TaWMo2N4 in C2, neutral Mo vacancy (site 1 of 2), 24-atom cell by r²SCAN => electronic density of states near the Fermi level (within about 0.4 eV) 0.329 states/eV per atom